Relaxed structures from a DFT study of these cases:
- trichloro(cyclopentadienyl)hafnium adsorbed on bare Co(0001)
- the reaction HfCpCl3 → Hf(C5H5)Cl2* + Cl* (HfCpCl3 = trichloro(cyclopentadienyl)hafnium) on bare Co(0001)
- the reaction HfCpCl3 → HfCl3* + C5H5* (HfCpCl3 = trichloro(cyclopentadienyl)hafnium) on bare Co(0001)

They can include metastable forms and reference structures, such as a clean host or a free molecule. Learned potentials proposed many of the starting structures, and made any amorphous part.

A slab (C5Cl3Co64H5Hf, net moment 114.5 μB), relaxed in r2SCAN+rVV10 with the first 32 atoms held:
78
Lattice="9.8533 0 0 -4.9267 8.5332 0 0 0 25" pbc="T T F"
Co 0 1.422 6
Co 2.463 1.422 6
Co 4.927 1.422 6
Co 7.39 1.422 6
Co -1.232 3.556 6
Co 1.232 3.556 6
Co 3.695 3.556 6
Co 6.158 3.556 6
Co -2.463 5.689 6
Co 0 5.689 6
Co 2.463 5.689 6
Co 4.927 5.689 6
Co -3.695 7.822 6
Co -1.232 7.822 6
Co 1.232 7.822 6
Co 3.695 7.822 6
Co 1.232 0.711 8.001
Co 3.695 0.711 8.001
Co 6.158 0.711 8.001
Co 8.622 0.711 8.001
Co 0 2.844 8.001
Co 2.463 2.844 8.001
Co 4.927 2.844 8.001
Co 7.39 2.844 8.001
Co -1.232 4.978 8.001
Co 1.232 4.978 8.001
Co 3.695 4.978 8.001
Co 6.158 4.978 8.001
Co -2.463 7.111 8.001
Co 0 7.111 8.001
Co 2.463 7.111 8.001
Co 4.927 7.111 8.001
Co 0 5.687 10.046
Co 2.459 5.683 10.037
Co 4.919 5.688 10.046
Co -0.017 1.432 10.075
Co 2.459 1.433 10.107
Co 4.936 1.431 10.074
Co 7.386 1.417 10.068
Co 1.233 3.541 10.091
Co 3.686 3.542 10.09
Co -1.23 3.56 10.051
Co 6.148 3.56 10.051
Co -2.468 5.7 10.057
Co -3.693 7.825 10.063
Co -1.242 7.825 10.063
Co 1.221 7.829 10.055
Co 3.698 7.829 10.055
Co 7.386 2.868 11.947
Co 2.461 7.098 11.949
Co 1.221 0.685 12.03
Co 3.701 0.687 12.03
Co 6.19 0.672 12.02
Co 8.585 0.673 12.02
Co -0.027 2.864 12.022
Co 4.947 2.865 12.022
Co -1.246 4.99 11.964
Co 1.222 4.993 11.968
Co 3.699 4.994 11.968
Co 6.166 4.989 11.964
Co -2.466 7.133 12.035
Co -0.008 7.089 11.963
Co 4.929 7.089 11.965
Co 2.46 2.89 12.097
Cl -0.098 1.392 14.006
Cl 5.017 1.39 14.002
Hf 2.458 0.813 14.337
H -2.474 6.167 14.649
Cl 2.463 3.24 14.666
C -2.47 7.025 15.306
H -0.3 7.428 15.576
H 5.216 7.434 15.59
C -3.612 7.69 15.811
C -1.324 7.686 15.805
C 1.756 0.222 16.639
C 3.171 0.22 16.634
H 3.808 0.926 17.145
H 1.124 0.93 17.154

A slab (C5Cl3Co64H5Hf, net moment 114.6 μB), relaxed in r2SCAN+rVV10 with the first 32 atoms held:
78
Lattice="9.8533 0 0 -4.9267 8.5332 0 0 0 25" pbc="T T F"
Co 0 1.422 6
Co 2.463 1.422 6
Co 4.927 1.422 6
Co 7.39 1.422 6
Co -1.232 3.556 6
Co 1.232 3.556 6
Co 3.695 3.556 6
Co 6.158 3.556 6
Co -2.463 5.689 6
Co 0 5.689 6
Co 2.463 5.689 6
Co 4.927 5.689 6
Co -3.695 7.822 6
Co -1.232 7.822 6
Co 1.232 7.822 6
Co 3.695 7.822 6
Co 1.232 0.711 8.001
Co 3.695 0.711 8.001
Co 6.158 0.711 8.001
Co 8.622 0.711 8.001
Co 0 2.844 8.001
Co 2.463 2.844 8.001
Co 4.927 2.844 8.001
Co 7.39 2.844 8.001
Co -1.232 4.978 8.001
Co 1.232 4.978 8.001
Co 3.695 4.978 8.001
Co 6.158 4.978 8.001
Co -2.463 7.111 8.001
Co 0 7.111 8.001
Co 2.463 7.111 8.001
Co 4.927 7.111 8.001
Co 3.701 3.53 10.038
Co -1.233 3.553 10.044
Co -0.002 5.69 10.049
Co 2.434 5.722 10.023
Co -1.234 7.832 10.038
Co -0.012 1.415 10.057
Co 2.453 1.425 10.054
Co 4.936 1.429 10.078
Co 7.394 1.42 10.085
Co 1.238 3.562 10.055
Co 6.144 3.556 10.084
Co -2.466 5.688 10.064
Co 4.937 5.71 10.056
Co -3.707 7.824 10.086
Co 1.235 7.832 10.087
Co 3.706 7.808 10.135
Co 3.645 4.984 11.878
Co 1.229 0.737 11.971
Co 3.69 0.722 11.968
Co 6.138 0.702 12.025
Co 0.013 2.85 11.956
Co 2.473 2.862 12.007
Co 7.416 2.873 11.97
Co -1.202 4.982 11.962
Co 1.251 4.984 11.995
Co 6.17 4.971 12.014
Co -2.442 7.114 11.969
Co -0.031 7.101 11.963
Co 8.621 0.721 12.057
Co 4.909 2.852 12.066
Co 2.468 7.096 12.096
Co 4.99 7.086 12.115
Cl 7.293 0.086 13.928
Cl 6.09 3.596 14.252
Hf 4.075 5.033 14.253
Cl 5.314 7.086 14.62
H 1.875 2.78 14.721
H 0.952 5.304 14.725
C 2.293 3.607 15.282
C 1.806 4.941 15.281
C 2.623 5.703 16.149
C 3.406 3.55 16.151
H 2.526 6.761 16.343
H 4.006 2.676 16.352
C 3.614 4.845 16.685
H 4.404 5.136 17.362

A slab (C5Cl3Co64H5Hf, net moment 114.6 μB), relaxed in r2SCAN+rVV10 with the first 32 atoms held:
78
Lattice="9.8533 0 0 -4.9267 8.5332 0 0 0 25" pbc="T T F"
Co 0 1.422 6
Co 2.463 1.422 6
Co 4.927 1.422 6
Co 7.39 1.422 6
Co -1.232 3.556 6
Co 1.232 3.556 6
Co 3.695 3.556 6
Co 6.158 3.556 6
Co -2.463 5.689 6
Co 0 5.689 6
Co 2.463 5.689 6
Co 4.927 5.689 6
Co -3.695 7.822 6
Co -1.232 7.822 6
Co 1.232 7.822 6
Co 3.695 7.822 6
Co 1.232 0.711 8.001
Co 3.695 0.711 8.001
Co 6.158 0.711 8.001
Co 8.622 0.711 8.001
Co 0 2.844 8.001
Co 2.463 2.844 8.001
Co 4.927 2.844 8.001
Co 7.39 2.844 8.001
Co -1.232 4.978 8.001
Co 1.232 4.978 8.001
Co 3.695 4.978 8.001
Co 6.158 4.978 8.001
Co -2.463 7.111 8.001
Co 0 7.111 8.001
Co 2.463 7.111 8.001
Co 4.927 7.111 8.001
Co 2.459 1.431 10.037
Co -2.468 5.686 10.043
Co 2.449 5.664 10.037
Co -3.701 7.824 10.05
Co 3.716 7.855 10.023
Co -0.011 1.432 10.088
Co 4.932 1.425 10.085
Co 7.372 1.409 10.137
Co 6.164 3.549 10.056
Co -1.242 3.553 10.087
Co 1.215 3.563 10.079
Co 3.698 3.559 10.052
Co 0.009 5.689 10.085
Co 4.913 5.696 10.054
Co -1.236 7.821 10.064
Co 1.213 7.844 10.057
Co 2.506 7.117 11.879
Co 1.257 0.7 11.963
Co 3.669 0.714 11.968
Co 0.015 2.835 12.027
Co 2.463 2.854 11.967
Co 4.925 2.871 11.968
Co -1.26 5.007 11.969
Co 3.68 4.996 12.003
Co 6.142 4.984 11.953
Co -2.499 7.115 11.961
Co -0.017 7.104 12.015
Co 4.901 7.118 11.995
Co 6.091 0.687 12.116
Co 8.614 0.697 12.097
Co 7.385 2.856 12.059
Co 1.247 4.984 12.074
Cl -1.141 2.216 13.932
Cl 0.071 5.723 14.255
Hf 2.077 7.172 14.257
Cl 5.756 0.686 14.624
H 4.331 4.968 14.717
H 5.184 7.515 14.765
C 3.884 5.775 15.282
C 4.335 7.121 15.307
C 2.764 5.675 16.139
C 3.49 7.848 16.179
H 2.185 4.781 16.318
H 8.484 0.371 16.39
C 2.517 6.955 16.692
H 1.712 7.213 17.365

A slab (C5Cl3Co64H5Hf, net moment 114.6 μB), relaxed in r2SCAN+rVV10 with the first 32 atoms held:
78
Lattice="9.8533 0 0 -4.9267 8.5332 0 0 0 25" pbc="T T F"
Co 0 1.422 6
Co 2.463 1.422 6
Co 4.927 1.422 6
Co 7.39 1.422 6
Co -1.232 3.556 6
Co 1.232 3.556 6
Co 3.695 3.556 6
Co 6.158 3.556 6
Co -2.463 5.689 6
Co 0 5.689 6
Co 2.463 5.689 6
Co 4.927 5.689 6
Co -3.695 7.822 6
Co -1.232 7.822 6
Co 1.232 7.822 6
Co 3.695 7.822 6
Co 1.232 0.711 8.001
Co 3.695 0.711 8.001
Co 6.158 0.711 8.001
Co 8.622 0.711 8.001
Co 0 2.844 8.001
Co 2.463 2.844 8.001
Co 4.927 2.844 8.001
Co 7.39 2.844 8.001
Co -1.232 4.978 8.001
Co 1.232 4.978 8.001
Co 3.695 4.978 8.001
Co 6.158 4.978 8.001
Co -2.463 7.111 8.001
Co 0 7.111 8.001
Co 2.463 7.111 8.001
Co 4.927 7.111 8.001
Co -1.237 3.563 10.045
Co -0.012 5.696 10.035
Co 1.222 7.824 10.045
Co -0.006 1.419 10.063
Co 2.471 1.432 10.075
Co 4.92 1.42 10.052
Co 7.393 1.421 10.057
Co 1.227 3.551 10.054
Co 3.684 3.562 10.069
Co 6.157 3.563 10.052
Co -2.48 5.705 10.092
Co 2.465 5.695 10.055
Co 4.921 5.678 10.076
Co -3.694 7.821 10.109
Co -1.254 7.829 10.092
Co 3.694 7.829 10.063
Co 1.214 4.987 11.945
Co 1.209 0.736 12.031
Co 3.72 0.724 12.024
Co 6.167 0.719 11.961
Co 8.635 0.704 12.032
Co 4.943 2.837 11.951
Co 7.388 2.833 11.964
Co -0.026 2.854 11.964
Co 2.442 2.897 12.022
Co -1.227 4.968 11.966
Co 3.64 4.973 12.023
Co 6.159 4.952 12.024
Co 0.01 7.112 11.965
Co 2.441 7.129 11.963
Co 4.893 7.119 12.033
Co -2.43 7.091 12.099
Cl 2.488 1.522 14.004
Cl 4.84 5.638 14.018
Hf -4.235 8.139 14.341
H 7.7 1.041 14.635
Cl -2.137 6.926 14.685
C 8.488 0.698 15.292
H -0.029 2.47 15.421
C -0.249 1.455 15.716
H 2.963 7.134 15.727
C 3.656 7.948 15.878
C 0.529 0.645 16.582
C 4.826 7.916 16.681
H 1.457 0.93 17.056
H 5.187 7.068 17.243

A slab (C5Cl3Co64H5Hf, net moment 114.5 μB), relaxed in r2SCAN+rVV10 with the first 32 atoms held:
78
Lattice="9.8533 0 0 -4.9267 8.5332 0 0 0 25" pbc="T T F"
Co 0 1.422 6
Co 2.463 1.422 6
Co 4.927 1.422 6
Co 7.39 1.422 6
Co -1.232 3.556 6
Co 1.232 3.556 6
Co 3.695 3.556 6
Co 6.158 3.556 6
Co -2.463 5.689 6
Co 0 5.689 6
Co 2.463 5.689 6
Co 4.927 5.689 6
Co -3.695 7.822 6
Co -1.232 7.822 6
Co 1.232 7.822 6
Co 3.695 7.822 6
Co 1.232 0.711 8.001
Co 3.695 0.711 8.001
Co 6.158 0.711 8.001
Co 8.622 0.711 8.001
Co 0 2.844 8.001
Co 2.463 2.844 8.001
Co 4.927 2.844 8.001
Co 7.39 2.844 8.001
Co -1.232 4.978 8.001
Co 1.232 4.978 8.001
Co 3.695 4.978 8.001
Co 6.158 4.978 8.001
Co -2.463 7.111 8.001
Co 0 7.111 8.001
Co 2.463 7.111 8.001
Co 4.927 7.111 8.001
Co -3.696 7.82 10.046
Co -1.236 7.816 10.037
Co 1.224 7.821 10.046
Co -0.01 1.425 10.063
Co 2.453 1.428 10.054
Co 4.929 1.428 10.055
Co 7.391 1.425 10.063
Co 3.691 3.55 10.067
Co -1.236 3.565 10.107
Co 1.24 3.564 10.075
Co 6.142 3.565 10.076
Co -2.462 5.674 10.091
Co -0.01 5.675 10.09
Co 2.453 5.693 10.051
Co 4.928 5.693 10.051
Co 3.691 7.833 10.057
Co 3.693 0.697 11.949
Co 3.691 5.001 11.947
Co 1.224 0.689 11.964
Co 6.16 0.689 11.966
Co 8.618 0.733 12.034
Co 0.006 2.819 12.031
Co 2.494 2.805 12.019
Co 4.89 2.806 12.02
Co 7.379 2.818 12.031
Co 1.252 4.998 12.022
Co 6.131 4.998 12.023
Co -2.473 7.125 11.968
Co 0.003 7.126 11.968
Co 2.471 7.122 11.964
Co 4.912 7.123 11.965
Co -1.235 5.022 12.097
Cl 1.323 3.524 14
Cl 6.064 3.523 14.006
Hf -1.235 2.948 14.34
Cl -1.23 5.376 14.663
H 3.606 8.303 14.651
C 8.578 0.628 15.308
H 0.912 0.97 15.517
H 6.432 1.093 15.657
C -0.097 1.257 15.773
C 7.47 1.323 15.846
C -0.477 2.334 16.616
C 7.963 2.375 16.66
H 0.195 3.022 17.108
H 7.365 3.099 17.195

A slab (C5Cl3Co64H5Hf, net moment 114.4 μB), relaxed in r2SCAN+rVV10 with the first 32 atoms held:
78
Lattice="9.8533 0 0 -4.9267 8.5332 0 0 0 25" pbc="T T F"
Co 0 1.422 6
Co 2.463 1.422 6
Co 4.927 1.422 6
Co 7.39 1.422 6
Co -1.232 3.556 6
Co 1.232 3.556 6
Co 3.695 3.556 6
Co 6.158 3.556 6
Co -2.463 5.689 6
Co 0 5.689 6
Co 2.463 5.689 6
Co 4.927 5.689 6
Co -3.695 7.822 6
Co -1.232 7.822 6
Co 1.232 7.822 6
Co 3.695 7.822 6
Co 1.232 0.711 8.001
Co 3.695 0.711 8.001
Co 6.158 0.711 8.001
Co 8.622 0.711 8.001
Co 0 2.844 8.001
Co 2.463 2.844 8.001
Co 4.927 2.844 8.001
Co 7.39 2.844 8.001
Co -1.232 4.978 8.001
Co 1.232 4.978 8.001
Co 3.695 4.978 8.001
Co 6.158 4.978 8.001
Co -2.463 7.111 8.001
Co 0 7.111 8.001
Co 2.463 7.111 8.001
Co 4.927 7.111 8.001
Co 4.927 1.429 10.042
Co 7.396 1.431 10.048
Co -1.236 3.58 10.049
Co 6.152 3.556 10.049
Co 4.917 5.691 10.044
Co 0.007 1.41 10.054
Co 2.441 1.447 10.082
Co 3.682 3.549 10.084
Co 1.242 3.559 10.092
Co -2.457 5.692 10.073
Co -0.001 5.69 10.108
Co 2.444 5.69 10.07
Co -3.696 7.816 10.067
Co -1.233 7.82 10.056
Co 1.221 7.825 10.05
Co 3.687 7.826 10.055
Co 3.709 0.73 11.94
Co 1.238 0.679 12.031
Co 6.17 0.726 11.953
Co 8.6 0.728 12.004
Co -0.037 2.816 11.963
Co 4.945 2.848 11.973
Co 7.408 2.855 11.974
Co 3.69 4.993 11.964
Co 6.152 4.97 11.963
Co -2.473 7.116 11.982
Co 2.476 7.132 11.963
Co 4.898 7.096 11.976
Co 0.007 7.174 12.025
Co 2.466 2.87 12.117
Co -1.258 4.963 12.065
Co 1.233 4.972 12.07
Cl -0.023 5.847 13.918
Hf 0.611 2.045 14.297
Cl -3.312 8.306 14.294
Cl 2.711 3.201 14.609
H 7.51 1.026 14.851
H -2.019 3.692 14.853
C 8.267 1.572 15.397
C -1.416 2.981 15.397
C 9.254 1.013 16.242
C -0.317 3.285 16.234
H 0.08 4.271 16.423
H 4.472 8.495 16.433
C 0.193 2.068 16.752
H 1.048 1.965 17.403

A slab (C5Cl3Co64H5Hf, net moment 114 μB), relaxed in r2SCAN+rVV10 with the first 32 atoms held:
78
Lattice="9.8533 0 0 -4.9267 8.5332 0 0 0 25" pbc="T T F"
Co 0 1.422 6
Co 2.463 1.422 6
Co 4.927 1.422 6
Co 7.39 1.422 6
Co -1.232 3.555 6
Co 1.232 3.555 6
Co 3.695 3.555 6
Co 6.158 3.555 6
Co -2.463 5.689 6
Co 0 5.689 6
Co 2.463 5.689 6
Co 4.927 5.689 6
Co -3.695 7.822 6
Co -1.232 7.822 6
Co 1.232 7.822 6
Co 3.695 7.822 6
Co 1.232 0.711 8.001
Co 3.695 0.711 8.001
Co 6.158 0.711 8.001
Co 8.622 0.711 8.001
Co 0 2.844 8.001
Co 2.463 2.844 8.001
Co 4.927 2.844 8.001
Co 7.39 2.844 8.001
Co -1.232 4.978 8.001
Co 1.232 4.978 8.001
Co 3.695 4.978 8.001
Co 6.158 4.978 8.001
Co -2.463 7.111 8.001
Co 0 7.111 8.001
Co 2.463 7.111 8.001
Co 4.927 7.111 8.001
Co 3.692 3.546 10.022
Co 2.443 5.702 10.028
Co 4.937 5.7 10.028
Co -0.015 1.429 10.09
Co 2.452 1.423 10.063
Co 4.932 1.424 10.064
Co 7.403 1.429 10.091
Co -1.234 3.534 10.114
Co 1.217 3.556 10.079
Co 6.168 3.554 10.08
Co -2.461 5.689 10.058
Co -0.009 5.689 10.059
Co -3.698 7.831 10.062
Co -1.234 7.825 10.052
Co 1.228 7.834 10.062
Co 3.692 7.837 10.087
Co 3.689 4.982 11.898
Co 1.242 0.718 12
Co 3.691 0.709 11.965
Co 6.143 0.719 12.002
Co 2.482 2.86 11.982
Co 4.899 2.861 11.984
Co -1.233 4.983 11.984
Co 1.242 4.988 11.995
Co 6.141 4.989 11.99
Co -2.462 7.115 11.967
Co -0.005 7.116 11.968
Co 2.457 7.091 11.989
Co 4.929 7.089 11.989
Co 8.62 0.681 12.087
Co 0.032 2.859 12.097
Co 7.352 2.861 12.099
C -0.079 1.617 14.033
C 7.443 1.623 14.038
C 8.607 0.763 14.1
C -0.514 2.996 14.105
C 7.882 2.997 14.11
H 0.909 1.287 14.345
H 6.452 1.295 14.344
Hf 3.702 4.922 14.268
H 0.076 3.785 14.555
H 7.294 3.791 14.554
H 3.678 8.317 14.557
Cl 3.755 2.705 15.074
Cl 1.802 6.025 15.128
Cl 5.589 6.079 15.088

A slab (C5Cl3Co64H5Hf, net moment 114 μB), relaxed in r2SCAN+rVV10 with the first 32 atoms held:
78
Lattice="9.8533 0 0 -4.9267 8.5332 0 0 0 25" pbc="T T F"
Co 0 1.422 6
Co 2.463 1.422 6
Co 4.927 1.422 6
Co 7.39 1.422 6
Co -1.232 3.556 6
Co 1.232 3.556 6
Co 3.695 3.556 6
Co 6.158 3.556 6
Co -2.463 5.689 6
Co 0 5.689 6
Co 2.463 5.689 6
Co 4.927 5.689 6
Co -3.695 7.822 6
Co -1.232 7.822 6
Co 1.232 7.822 6
Co 3.695 7.822 6
Co 1.232 0.711 8.001
Co 3.695 0.711 8.001
Co 6.158 0.711 8.001
Co 8.622 0.711 8.001
Co 0 2.844 8.001
Co 2.463 2.844 8.001
Co 4.927 2.844 8.001
Co 7.39 2.844 8.001
Co -1.232 4.978 8.001
Co 1.232 4.978 8.001
Co 3.695 4.978 8.001
Co 6.158 4.978 8.001
Co -2.463 7.111 8.001
Co 0 7.111 8.001
Co 2.463 7.111 8.001
Co 4.927 7.111 8.001
Co 3.694 3.546 10.022
Co 2.442 5.702 10.026
Co 4.937 5.701 10.028
Co -0.015 1.43 10.093
Co 2.452 1.423 10.061
Co 4.932 1.424 10.065
Co 7.403 1.429 10.089
Co -1.234 3.534 10.114
Co 1.216 3.557 10.078
Co 6.167 3.553 10.081
Co -2.461 5.689 10.057
Co -0.009 5.688 10.06
Co -3.698 7.831 10.063
Co -1.234 7.825 10.052
Co 1.228 7.834 10.062
Co 3.694 7.837 10.087
Co 3.688 4.982 11.897
Co 1.242 0.721 11.998
Co 3.69 0.708 11.965
Co 6.143 0.717 12.001
Co 2.479 2.861 11.977
Co 4.895 2.86 11.991
Co -1.231 4.982 11.985
Co 1.244 4.988 11.997
Co 6.143 4.989 11.987
Co -2.461 7.115 11.966
Co -0.004 7.115 11.968
Co 2.458 7.09 11.985
Co 4.93 7.09 11.994
Co 8.618 0.682 12.09
Co 0.031 2.86 12.099
Co 7.351 2.86 12.096
C 7.437 1.596 14.032
C -0.087 1.656 14.044
C 8.623 0.769 14.103
C -0.562 3.021 14.105
C 7.835 2.982 14.11
H 6.452 1.24 14.332
Hf 3.728 4.928 14.266
H 0.908 1.354 14.364
H 0.006 3.831 14.546
H 7.225 3.757 14.558
H 3.719 8.323 14.561
Cl 3.88 2.713 15.066
Cl 5.601 6.129 15.06
Cl 1.816 5.984 15.154

A slab (C5Cl3Co64H5Hf, net moment 114.4 μB), relaxed in r2SCAN+rVV10 with the first 32 atoms held:
78
Lattice="9.8533 0 0 -4.9267 8.5332 0 0 0 25" pbc="T T F"
Co 0 1.422 6
Co 2.463 1.422 6
Co 4.927 1.422 6
Co 7.39 1.422 6
Co -1.232 3.556 6
Co 1.232 3.556 6
Co 3.695 3.556 6
Co 6.158 3.556 6
Co -2.463 5.689 6
Co 0 5.689 6
Co 2.463 5.689 6
Co 4.927 5.689 6
Co -3.695 7.822 6
Co -1.232 7.822 6
Co 1.232 7.822 6
Co 3.695 7.822 6
Co 1.232 0.711 8.001
Co 3.695 0.711 8.001
Co 6.158 0.711 8.001
Co 8.622 0.711 8.001
Co 0 2.844 8.001
Co 2.463 2.844 8.001
Co 4.927 2.844 8.001
Co 7.39 2.844 8.001
Co -1.232 4.978 8.001
Co 1.232 4.978 8.001
Co 3.695 4.978 8.001
Co 6.158 4.978 8.001
Co -2.463 7.111 8.001
Co 0 7.111 8.001
Co 2.463 7.111 8.001
Co 4.927 7.111 8.001
Co -0.003 1.418 10.049
Co 4.919 1.425 10.044
Co -1.236 3.56 10.041
Co 1.223 7.824 10.048
Co 3.679 7.833 10.021
Co 2.457 1.441 10.062
Co 7.385 1.43 10.059
Co 1.229 3.562 10.087
Co 3.682 3.558 10.091
Co 6.156 3.574 10.076
Co -2.491 5.705 10.1
Co 0.005 5.684 10.051
Co 2.462 5.69 10.093
Co 4.927 5.664 10.068
Co -3.676 7.816 10.054
Co -1.244 7.817 10.071
Co 4.884 7.127 11.921
Co 1.216 0.718 11.97
Co 3.693 0.726 11.968
Co 6.16 0.71 11.97
Co 8.63 0.696 11.99
Co -0.033 2.823 11.959
Co 2.456 2.836 12.048
Co 4.946 2.821 11.959
Co 7.402 2.831 11.968
Co -1.228 4.977 11.953
Co 1.22 4.986 12.05
Co 0.02 7.102 11.959
Co 2.478 7.151 11.972
Co 3.675 4.999 12.064
Co 6.146 4.959 12.105
Co -2.447 7.141 12.086
Cl 2.399 4.199 13.931
Hf 5.479 6.849 14.3
Cl 6.067 4.506 14.546
Cl -2.086 7.664 14.479
H 8.57 0.9 14.71
H 2.348 7.082 14.797
C 8.865 0.036 15.289
C 3.254 7.327 15.335
C -4.792 8.481 16.143
C 3.952 6.477 16.225
H 0.868 0.723 16.304
H 3.691 5.456 16.458
C 5.074 7.186 16.72
H 5.82 6.801 17.4

A slab (C5Cl3Co64H5Hf, net moment 113.7 μB), relaxed in r2SCAN+rVV10 with the first 32 atoms held:
78
Lattice="9.8533 0 0 -4.9267 8.5332 0 0 0 25" pbc="T T F"
Co 0 1.422 6
Co 2.463 1.422 6
Co 4.927 1.422 6
Co 7.39 1.422 6
Co -1.232 3.556 6
Co 1.232 3.556 6
Co 3.695 3.556 6
Co 6.158 3.556 6
Co -2.463 5.689 6
Co 0 5.689 6
Co 2.463 5.689 6
Co 4.927 5.689 6
Co -3.695 7.822 6
Co -1.232 7.822 6
Co 1.232 7.822 6
Co 3.695 7.822 6
Co 1.232 0.711 8.001
Co 3.695 0.711 8.001
Co 6.158 0.711 8.001
Co 8.622 0.711 8.001
Co 0 2.844 8.001
Co 2.463 2.844 8.001
Co 4.927 2.844 8.001
Co 7.39 2.844 8.001
Co -1.232 4.978 8.001
Co 1.232 4.978 8.001
Co 3.695 4.978 8.001
Co 6.158 4.978 8.001
Co -2.463 7.111 8.001
Co 0 7.111 8.001
Co 2.463 7.111 8.001
Co 4.927 7.111 8.001
Co 2.461 1.444 10.03
Co 4.933 1.421 10.042
Co -1.258 3.527 10.039
Co 0.02 5.705 10.008
Co -0.013 1.418 10.057
Co 1.219 3.57 10.057
Co 3.698 3.563 10.05
Co 6.185 3.555 10.096
Co -2.5 5.706 10.066
Co 2.463 5.713 10.075
Co 4.92 5.686 10.058
Co -3.678 7.827 10.063
Co -1.248 7.811 10.071
Co 1.232 7.839 10.076
Co 3.69 7.837 10.066
Co 7.391 1.421 10.155
Co 1.249 0.73 11.947
Co 3.67 0.718 11.931
Co -1.205 4.982 11.865
Co 4.947 7.113 11.932
Co 4.916 2.828 11.961
Co 0.004 2.856 11.977
Co 2.453 2.862 11.958
Co 1.216 4.99 11.991
Co 3.658 4.984 11.97
Co 6.103 4.978 12.044
Co -0.004 7.09 11.957
Co 2.466 7.17 12.039
Co 6.092 0.725 12.064
Co 8.703 0.702 12.102
Co -2.448 7.114 12.104
Co 7.427 2.871 12.16
C 6.595 0.055 14.006
C 6.278 1.463 14.027
C 3.132 8.466 14.038
C 8.618 1.249 14.118
C 7.527 2.249 14.156
Hf -1.865 4.836 14.161
H 5.342 1.841 14.424
H 3.644 7.586 14.413
H 1.01 7.834 14.422
H -0.259 1.456 14.539
Cl 5.55 4.876 14.521
Cl -1.897 7.279 14.538
H 7.531 2.856 15.091
Cl 0.003 4.324 15.525
